DFT results

transition-state theory on ωB97M-V//r2SCAN+rVV10 run on methyl-terminated amorphous SiO2 with residual OH (2.8 Si-CH3 and 1.4 OH per nm²), a model of SiOCH, reaction acetone → C3H6O(CH3)* (in which the surface's Si-C bond parts, with what it took from the surface in brackets), 1.45 nm² surface unit cell, gas-phase pressure of 10 Pa (remark: r2SCAN+rVV10 missed its lab check on sticking probabilities; one patch of a glass that a learned potential made; the slab may have a lower form; with estimated vibrations) finished: log10 of the net rate per site in s⁻¹, ignoring competing reactions (150 °C) = -29.0, log10 of the net rate per site in s⁻¹, ignoring competing reactions (250 °C) = -23.6, log10 of the net rate per site in s⁻¹, ignoring competing reactions (350 °C) = -19.9, log10 of the net rate per site in s⁻¹, ignoring competing reactions (450 °C) = -17.2
PBE0-D3(BJ) run on gaseous Fe(triaz)2, triaz: 1,3-diisopropyltriazenido finished: dipole moment = 0.01 D, HOMO energy = -5.83 eV, calculated HOMO-LUMO gap = 4.76 eV, zero-point energy = 1069.8 kJ/mol, standard entropy at 298 K = 730 J/(mol K), harmonic wavenumber of the strongest infrared band = 1394 cm-1
ωB97M-V//ωB97X-D3(BJ) run on gaseous TeH(NHMe), name: hydrido(methylamido)tellurium finished: Te 5p share of the orbital emptied by vertical ionization = 96 %, root-mean-square radius of the orbital emptied by vertical ionization = 1.6 Å
r2SCAN run on orthorhombic HfO2 in Pca21, manganese substituting for hafnium finished: unpaired electrons (charge +1) = 2, unpaired electrons (charge 0) = 3, unpaired electrons (charge -1) = 4, unpaired electrons (charge -2) = 5, local moment on the Mn atom (charge +1, in its PAW sphere) = 2.87 μB, local moment on the Mn atom (charge 0, in its PAW sphere) = 2.93 μB
r2SCAN+rVV10 run on fluorinated α-Al2O3(0001), θ(F) = 15.3 nm⁻², ligand transfer F* + AlCl(CH3)2 → Cl* + AlF(CH3)2, which hands Cl to a top Al atom (originally bonded to 3 O and 3 F; already with 1 Cl in place of as many F), A = 1.37 nm² per surface cell (remark: not checked against measurements) finished: adsorption energy before reaction (negative if bound) = -0.41 eV, reaction energy (from the separated reactants to the separated products, in the surface's lowest form found) = 1.12 eV
HSE06 on r2SCAN geometries run on a-InZnO (In:Zn = 2:1), O atom (bonded to 3 In and 1 Zn; 2.79 Å from the defect) at interstitial H (charge -1; as H on metal; nearest metals In at 1.8 Å, In at 1.9 Å, Zn at 2.9 Å, In at 3.0 Å and Zn at 3.4 Å) (remark: such values missed their lab check; a learned potential made the glass; usually not the lowest form at this charge) finished: quadrupole coupling C_Q of ¹⁷O = -2.84 MHz
PBEsol run on skutterudite LaOs4P12, after r2SCAN structural relaxation finished: product ρλ of resistivity and mean free path (constant mean free path) = 43.4 ×10⁻¹⁶ Ω m²
harmonic transition-state theory on RPBE//rev-vdW-DF2 run on H2O(a) → OH(a) + H(a) on TiN(100)-N/Ti finished: log10 of the forward rate constant in s⁻¹ (200 °C) = 8.3, log10 of the forward rate constant in s⁻¹ (300 °C) = 9.0, log10 of the forward rate constant in s⁻¹ (400 °C) = 9.4, log10 of the backward rate constant in s⁻¹ (300 °C, per site at unit coverages) = 6.3, log10 of the reaction probability per collision from the gas (300 °C) = -5.1